Calculated properties

Formula & Symmetry & System & Functional & Result \\
\hline
Ta2WCu intermetallic & - & (110)-cut slab, around 9 angstroms thick, outermost copper swapped out for silver & HISS & density of states N(E) averaged over approximately EF ± 0.2 eV 0.580 states/eV per atom \\
titanium nickel germanide TiNiGe2 & P4/nmm, no. 129 & - & PBEsol & a 3.678 Å; lattice constant c 8.388 Å; density 7.372 g/cm^3; mean nearest-neighbor separation 2.505 Å; shortest interatomic distance 2.370 Å \\